At the DFT-r2SCAN level, S-for-Al substitution at the Σ5 (210)[001] symmetric tilt grain boundary in NiAl of CsCl type (solute at the most compressed Al site of the GB, 1 atom per 0.73 nm²) (remark: not checked against measurements) shows an energy of the segregated solute minus that of the solute on a substitutional site in bulk NiAl of -0.46 eV.